amorphous MoO3 with 4.1 × 10¹⁴ OH/cm² (model of Mo native oxide), H2 adsorbed on a full inhibitor layer of acetic acid (bound by AcOH + OH* → C2H3O2* + H2O; 4.1 per nm²), supercell area 1.46 nm², p_gas = 10 Pa / transition-state theory on r2SCAN+rVV10 (remark: this method missed its lab check on layers' densities and losses; one patch of a glass that a learned potential made; the reference surface relaxed to a lower form) / log10 θ_mol,eq (fractional, non-reactive) at 250 °C: -7.7
bare W(110) surface, reaction HfCl4 → HfCl3* + Cl* at a full inhibitor layer of acetone (bound by acetone → C3H5O* + ½ H2; 4.7 per nm²), less one molecule per cell,, A = 1.48 nm² per cell / optB88-vdW//r2SCAN+rVV10 (remark: not checked against measurements) / ΔE_rxn (separated reactants → adsorbed products): -0.57 eV
amorphous Si3N4 with surface densities of 4.3 NH2 and 4.3 NH per nm², reaction N-[C6H12BO2]* + Ru(EtCp)2 → N-Ru(EtCp)* + [C6H12BO2]EtCp (Ru(EtCp)2 = bis(ethylcyclopentadienyl)ruthenium) at a full inhibitor layer of pinacolborane (bound by HBpin + H* → BC6H12O2* + H2; 1.7 per nm²), A = 1.16 nm² per cell / HSE06-D3(BJ)//r2SCAN+rVV10 (remark: not checked against measurements; from a constrained structure, not a true saddle; its edge-sharing tetrahedra may be unusually reactive; one patch of a glass that a learned potential made; the slab has a lower form) / TS energy relative to separated reactants: 5.70 eV / E_TS − E_IS, with the adsorbed state as initial state (IS): 6.48 eV
bare Ru(10-10) surface, full inhibitor layer of butanethiol (bound by BuSH → C4H9S* + ½ H2), 0.92 nm² supercell, coverage of 6.5 molecules/nm² / r2SCAN+rVV10 (remark: its electronic state is in doubt) / widest opening diameter with the most weakly bound molecule removed: 1.0 Å / vdW surface coverage fraction: 1 / D_max of the openings in the layer: 0.1 Å / mean thickness of the molecular layer, from the surface to each molecule's top atom: 7.5 Å
bare Cu(111) surface, reaction [C8H20NSi]* + Ru(EtCp)2 → EtCp* + [C8H20NSi]Ru(EtCp)* (Ru(EtCp)2 = bis(ethylcyclopentadienyl)ruthenium) at a full inhibitor layer of butyl(dimethylamino)dimethylsilane (bound by SiMe2(nBu)(NMe2) → SiC8H20N* + ½ H2; 1.3 per nm²), A = 1.48 nm² per cell / r2SCAN+rVV10 (remark: not checked against measurements; an unconfirmed saddle) / TS energy relative to separated reactants: 1.96 eV / E_TS − E_IS, with the adsorbed state as initial state (IS): 2.86 eV
TiN (100), bare, reaction Ru(tmm)(CO)3 → Ru(tmm)(CO)2* + CO* (Ru(tmm)(CO)3 = tricarbonyl(trimethylenemethane)ruthenium) at a full inhibitor layer of 1,3-dimethylimidazol-2-ylidene (bound by IMe → C5H7N2* + ½ H2; 3.4 per nm²), less one molecule per cell,, A = 1.78 nm² per cell / r2SCAN+rVV10 (remark: an unconfirmed saddle; its electronic state is in doubt) / TS bond length of the reacting Ru–C pair: 3.48 Å / TS bond length of the reacting C–Ti pair: 2.84 Å
disordered RuO2 layer on Ru(0001), with 3.8 OH per nm² (a model of ruthenium's native oxide), reaction HfCl4 → HfCl3* + Cl* at a full inhibitor layer of 3-hexyne (bound by hexyne → C6H10*; 0.6 per nm²), supercell area 1.57 nm², p_gas = 10 Pa / transition-state theory on rev-vdW-DF2//r2SCAN+rVV10 (remark: not checked against measurements; its electronic state is in doubt; one patch of a glass that a learned potential made; the product can fall back, so it assumes a further step that takes 1 s; with estimated vibrations) / log10 of the site-normalised net rate (s⁻¹) at 150 °C, parallel reactions not considered: -3.7 / log10 of the site-normalised net rate (s⁻¹) at 250 °C, parallel reactions not considered: -3.0 / log10 of the site-normalised net rate (s⁻¹) at 350 °C, parallel reactions not considered: -2.5
2×1-reconstructed Ge(100) with both atoms of each dimer terminated by one H apiece, reaction MoO2Cl2 → MoO2Cl* + Cl*, supercell area 1.28 nm², p_gas = 10 Pa / transition-state theory on HSE06-D3(BJ)//r2SCAN+rVV10 (remark: r2SCAN+rVV10 missed its lab check on sticking probabilities; a lower path may exist; with estimated vibrations) / log10(k/s⁻¹) from the adsorbed state at 250 °C: -5.0
a-HfO2 (6.7 OH/nm²), reaction [C4H9S]* + ZrCp(NMe2)3 → NMe2* + [C4H9S]Zr(C5H5)(NMe2)2 (ZrCp(NMe2)3 = (cyclopentadienyl)tris(dimethylamido)zirconium) at a full inhibitor layer of butanethiol (bound by BuSH + OH* → C4H9S* + H2O; 3.3 per nm²), less one molecule per cell,, A = 1.19 nm² per cell / r2SCAN+rVV10 (remark: not checked against measurements; in the adsorbed product the ligand only bridges to the surface; one patch of a glass that a learned potential made) / ΔE_rxn (separated reactants → adsorbed products): -0.52 eV
bare Mo(110), MoF6 adsorbed on a full inhibitor layer of butylphosphonic acid (bound by BuPO3H2 → PC4H10O3* + ½ H2; 5.9 per nm²), less one molecule per cell,, 1.54 nm² cell, gas at 10 Pa / transition-state theory on rev-vdW-DF2//r2SCAN+rVV10 (remark: not checked against measurements; each molecule is taken to wait as the bound ion; the adsorbed precursor is ionized, so this holds only at about one per cell; the reference layer relaxed to a lower form; with estimated vibrations) / log10 θ_mol,eq (fractional, non-reactive) at 400 °C: -0.1
a-SiO2 (4.1 OH/nm²), Si(NCO)4 adsorbed on a full inhibitor layer of (dimethylamino)trimethylsilane (bound by SiMe3(NMe2) + H* → SiC3H9* + C2H7N; 2.8 per nm²), A = 1.45 nm² per cell / optB88-vdW//r2SCAN+rVV10 (remark: not checked against measurements; one patch of a glass that a learned potential made; the slab has a lower form) / adsorption energy for molecular (undissociated) adsorption, negative if favourable: -0.97 eV
(0001)-oriented wurtzite ZnO with a hydroxyl-terminated surface carrying 5.6 bridged OH groups/nm², reaction MoCl5 → MoCl3* + Cl* + Cl* (in which further bonds part too), supercell area 1.08 nm², p_gas = 10 Pa / transition-state theory on optB88-vdW//r2SCAN+rVV10 (remark: r2SCAN+rVV10 missed its lab check on sticking probabilities; a lower path may exist; includes a rearrangement of the surface; other bonds change too; the polar slab has an unscreened field) / Arrhenius activation energy of the surface reaction starting from the adsorbed state at 250 °C: 0.56 eV / log10(k/s⁻¹) from the adsorbed state at 250 °C: 7.8